Calculated properties

We ran PBEsol on the band of the Si-N stretch of NH2 bonded to Si (mixed with the motion of the slab's own bonds; the higher in wavenumber of 2 such; 4 modes per cell) at the reacting site before the step N-H* + SiMe3(NMe2) → N-SiMe3* + HNMe2 on amorphous Si3N4 surface carrying 4.3 × 10¹⁴ NH2/cm² and 4.3 × 10¹⁴ NH/cm² (simulation cell of 1.2 nm²) (remark: not checked against measurements; one small patch, and a learned potential made the glass; rough, from few k-points) and found that its infrared intensity per cell, sum of the two in-plane polarizations is 220 km/mol.

When the band of the O-H stretch of hydrogen-bonded OH bonded to Si (mixed with the O-H stretch of weakly hydrogen-bonded OH bonded to Hf and Si; the lower in wavenumber of 2 such; one mode per cell) at the reacting site after the step O-HfCl3* + HCOOH → O-HfCl2(O2CH)* + HCl (earlier: HfCl4 binds at O-H and loses Cl as HCl) on hydroxylated α-cristobalite SiO2(101) (single silanols, 4.9 OH/nm²) (simulation cell of 1.6 nm²) is calculated with rev-vdW-DF2 (remark: not checked against measurements; the product may have lower forms), the IR intensity per cell with the field normal to the surface is 150 km/mol.

When the band of the Mo-F stretch of F bonded to Mo and W (mixed with the W-F stretch of F bonded to Mo and W; 2 modes per cell) at the reacting site after the step WF4* → WF3* + F* (earlier: WF6 dissociates at its bond to F, then the fragment gives F to the face) on Mo(110) with no preadsorbed species (simulation cell of 1.1 nm²) is calculated with PBEsol (remark: not checked against measurements; the product may have lower forms), the IR intensity per cell with the field normal to the surface is 4.4 km/mol.

When the band of the antisymmetric C-H stretch of CH3 bonded to Ge (2 modes per cell) at the reacting site before the step CH3* + H* → CH4(g) (at two bonded surface atoms (Ge-CH3 and Ge-H)) on otherwise H-covered Si(110) (1.3 nm² cell) is calculated with r2SCAN+rVV10 (remark: not checked against measurements), the IR intensity per cell with the field normal to the surface is 0.4 km/mol.

When the band of the C-C stretch of CH3 bonded to C (2 modes per cell) at the reacting site after the step ZnEt* → Zn* + Et* (earlier: ZnEt2 dissociates at its bond to Et) on bare Ir(111) (1.0 nm² cell) is calculated with r2SCAN+rVV10 (remark: not checked against measurements; noisy force constants; the product may have lower forms), the IR intensity per cell with the field normal to the surface is 1.7 km/mol.

When the band of the C-H stretch of CH3 bonded to N (mixed with the antisymmetric C-H stretch of CH3 bonded to N; the 2nd highest in wavenumber of 3 such; 5 modes per cell) at the reacting site after the step O-H* + Hf(NMe2)4 → O-Hf(NMe2)3* + HNMe2 on hydroxylated MgO(111), with 13.1 bridging OH per nm² (0.9 nm² cell) is calculated with rev-vdW-DF2 (remark: not checked against measurements; the product may have lower forms), the IR intensity per cell with the field normal to the surface is 180 km/mol.

We ran r2SCAN+rVV10 on the band of the bend of OH bonded to two Zn (the lower in wavenumber of 2 such; one mode per cell) at the reacting site after the step O-AlCl2* + H2O → O-AlCl(OH)* + HCl (earlier: AlCl3 monomer binds at O-H and loses Cl as HCl) on amorphous InGaZnO4 with 6.9 OH/nm² (simulation cell of 1.2 nm²) (remark: not checked against measurements; one small patch, and a learned potential made the glass; noisy force constants; the product may have lower forms) and found that its IR intensity per cell with the field normal to the surface is 18 km/mol.

We ran rev-vdW-DF2 on the band of the rock of CH3 bonded to Si (the 3rd highest in wavenumber of 3 such; one mode per cell) at the reacting site after the step O-H* + SiMe3(NMe2) → O-SiMe3* + HNMe2 on amorphous HfO2 with 6.7 OH/nm² (simulation cell of 1.2 nm²) (remark: not checked against measurements; one small patch, and a learned potential made the glass; the product may have lower forms) and found that its IR intensity per cell with the field normal to the surface is 0.0 km/mol.

When the band of the skeletal bend at Ru bonded to C and 9 Ru (mixed with the skeletal bend at CH2 bonded to C and three Ru; antisymmetric Ru-C stretch of CH2 bonded to C and three Ru; one mode per cell) at the reacting site before the step ZnEt* → Zn* + Et* (earlier: ZnEt2 dissociates at its bond to Et) on bare Ru(0001) (1.0 nm² cell) is calculated with rev-vdW-DF2 (remark: not checked against measurements), the IR intensity per cell with the field normal to the surface is 0.0 km/mol.

We ran PBEsol on the band of the bend of OH bonded to three Al (the lower in wavenumber of 2 such; one mode per cell) at the reacting site after the step O-SiMe3* + Al2Me6 → O-Al2Me5* + SiMe4 (earlier: SiMe3(NMe2) binds at O-H and loses NMe2 as HNMe2) on hydroxylated (0001) surface of α-Al2O3 at a bridging OH coverage of 15.3 nm⁻² (simulation cell of 1.4 nm²) (remark: not checked against measurements; the product may have lower forms; less sure, as it couples to atoms that were held; rough, from few k-points) and found that its infrared intensity per cell, sum of the two in-plane polarizations is 310 km/mol.

We ran r2SCAN+rVV10 on the band of the rock of BH2 bonded to two Ge (mixed with the twist of BH2 bonded to two Ge; one mode per cell) at the reacting site after the step B2H6(g) → BH3* + BH3(g) (at two bonded surface atoms (bare Ge and bare Ge)) on otherwise H-covered Ge(110) (1.4 nm² cell) (remark: not checked against measurements; the product may have lower forms) and found that its IR intensity per cell with the field normal to the surface is 0.2 km/mol.